DFT results

β-silicon nitride, H-C pair (H_i–C_Si), in its lowest form at each charge by DFT-HSE06 (remark: not checked against measurements) → relaxation volume at charge -3, Fermi level at the top of the valence band 5.3 Å3, relaxation volume of the defect with charge -3, electron chemical potential at the CBM -1.4 Å3, dE_f/dε_∥ ((001) biaxial strain, tension positive, charge state -3, E_F = E_VBM) -127 meV/%, strain derivative of the defect formation energy for uniaxial stress along [100] (tensile strain positive), charge state -3, E_F at the VBM, minimum over defect orientations -126 meV/%, strain coefficient of the formation energy (tension positive) for uniaxial loading along [100] with free lateral relaxation, most positive over orientations, charge -3, Fermi level at E_V 125 meV/%
diamond cubic silicon, N-Ge pair (N_Si–Ge_Si), in its lowest form at each charge by DFT-r2SCAN → relaxation volume at charge +1, Fermi level at the top of the valence band -21.3 Å3, relaxation volume of the defect with charge +1, electron chemical potential at the CBM -24.1 Å3, dE_f/dε_∥ ((001) biaxial strain, tension positive, charge state +1, E_F = E_VBM) 163 meV/%, strain derivative of the defect formation energy for uniaxial stress along [110] (tensile strain positive), charge state +1, E_F at the VBM, minimum over defect orientations 66 meV/%, strain coefficient of the formation energy (tension positive) for uniaxial loading along [110] with free lateral relaxation, most positive over orientations, charge +1, Fermi level at E_V 87 meV/%
HfSiO4 (I41/amd), B on Si's site next to a vacancy of O, in its lowest form at each charge by DFT-HSE06 (remark: not checked against measurements) → relaxation volume at charge +1, Fermi level at the top of the valence band -4.7 Å3, relaxation volume of the defect with charge +1, electron chemical potential at the CBM -0.8 Å3, dE_f/dε_∥ ((001) biaxial strain, tension positive, charge state +1, E_F = E_VBM) 32 meV/%, strain derivative of the defect formation energy for uniaxial stress along [100] (tensile strain positive), charge state +1, E_F at the VBM, minimum over defect orientations -41 meV/%, strain coefficient of the formation energy (tension positive) for uniaxial loading along [100] with free lateral relaxation, most positive over orientations, charge +1, Fermi level at E_V 71 meV/%
molybdenum (#229), Cl bound to a monovacancy, Cl next to 9 Mo by DFT-r2SCAN (remark: rough, from a coarse k-mesh) → V_rel 0.5 Å3